Q: What does r2SCAN meta-GGA give for a (100) thin film of YZnGa3 (about 8 Å thick, with In for the outermost Ga)?
A: The computed band gap is 0.0 eV.

Q: What does r²SCAN+D3(BJ) give for a sheet of CdI2-type SiS2 (P-3m1) (2 layers)?
A: The computed band gap is 1.8 eV.

Q: What does r2SCAN meta-GGA give for V substituting for Sc in rock-salt ScS (Fm-3m) (1 in 16)?
A: The mean density of states in a window of roughly ±0.4 eV centred on E_F is 0.508 states/eV per atom, the spin polarisation in the vicinity of the Fermi level is 0.63 %, the net spin magnetisation per cell is 2.599 μB and the maximum local spin moment is 2.465 μB.

Q: What does HSE06+D3 give for a sheet of PdSe6I2 (P-1) (1 layer)?
A: The IP is 6.4 eV.

Task: estimate the r2SCAN meta-GGA result for the (110) surface of TiPtCuAl (F-43m) (6.5 Å film).
Answer: surface energy γ 1.8 J m⁻²

Task: estimate the B1WC result for Mg4Si3GeP2As6 (P1) (remark: doubtful: it includes the strain energy of another functional's geometry).
Answer: alloy formation enthalpy from the C2 parent compounds Mg2Si2PAs3 and Mg2Ge2PAs3 0.135 meV per atom

Q: What does DFT-LDA give for SrAsP2 (Cm)?
A: The mean density of states in a window of roughly ±0.4 eV centred on E_F is 0.106 states/eV per atom and the alloy formation enthalpy from the C2/m parent compounds SrP3 and SrAs3 is 17.23 meV per atom.

Task: estimate the r2SCAN meta-GGA result for a neutral Fe vacancy (site 3 of 3) in Fe5Rh (P-3m1) (36-atom cell, Fe-rich) (remark: doubtful: it includes the strain energy of another functional's geometry).
Answer: formation energy E_f 1.9 eV

Task: estimate the EAM (force field) result for the (111) surface of L12 Fe3Ni (8.0 Å film).
Answer: surface energy γ 1.6 J m⁻²

Task: estimate the r2SCAN meta-GGA result for the (100) surface of PdAg5 (Cmmm) (8.1 Å film).
Answer: vacuum work function 4.4 eV

Q: What does MS-PBEl give for SnGe3RuP4 (P1) (remark: doubtful: it includes the strain energy of another functional's geometry)?
A: The E_form is -0.2 eV per atom.

Task: estimate the DFT-LDA result for tolbachite (copper(II) chloride).
Answer: net spin moment 0.3 μB/atom

Q: What does MVS give for substitutional Ge on the Al site (12-fold site) in Mn3CoAl4 (P4/mmm) (1 in 16) (remark: doubtful)?
A: The mean density of states in a window of roughly ±0.4 eV centred on E_F is 0.548 states/eV per atom, the spin polarisation in the vicinity of the Fermi level is -21.59 %, the net spin magnetisation per cell is 34.65 μB and the maximum local spin moment is 3.199 μB.

Q: What does r2SCAN meta-GGA give for Nb8Ni (I4/mmm)?
A: The mean density of states in a window of roughly ±0.2 eV centred on E_F is 0.940 states/eV per atom.

Q: What does r²SCAN+D3(BJ)-ATM give for substitutional I on the Cl site (12-fold site) in Ba2SrCl6 (P-62m) (1 in 36)?
A: The computed largest energy gap near the Fermi level is 4.304 eV and the computed energy of the lowest unoccupied state relative to the highest occupied state is 4.304 eV.

Task: estimate the HSE06 hybrid DFT result for the (11-20) surface of KInSbH (R3m) (9.1 Å film).
Answer: computed band gap 1.7 eV

Task: estimate the r²SCAN+SOC result for the (010) surface of VMoAs4 (Cm) (6.5 Å film).
Answer: mean density of states in a window of roughly ±0.2 eV centred on E_F 0.379 states/eV per atom

Q: What does DFT (PBEsol) give for V6GaPd (Pm-3)?
A: The average volume per atom is 13 A^3/atom.

Task: estimate the BLYP result for WRu3Si2 (P4/mmm).
Answer: mean density of states in a window of roughly ±0.4 eV centred on E_F 0.410 states/eV per atom

Q: What does r²SCAN+D3(BJ) give for a two-dimensional crystal of Sb4STe5 (Cm) (1 layer)?
A: The cleavage energy is 0.3 J m⁻².

Q: What does r2SCAN meta-GGA give for La3NbO7 (C2221)?
A: The unit-cell parameter a is 7.771 Å, the unit cell dimension b is 11.05 Å and the cell length c is 7.825 Å.

Task: estimate the HSE06 hybrid DFT result for CaTlSbCl6 (P312).
Answer: average volume per atom 34 A^3/atom

Q: What does r²SCAN+rVV10 give for substitutional In on the Mn site in a sheet of HMnCl3 (1 in 6) (remark: not the ground state)?
A: The substitution energy is 2.0 eV.

Q: What does DFT (PBEsol) give for the (100) surface of SnSeTe (C2/m) (11.6 Å film) (remark: doubtful: the cell's symmetry or starting geometry may have kept it from a lower structure)?
A: The mean density of states in a window of roughly ±0.2 eV centred on E_F is 0.442 states/eV per atom.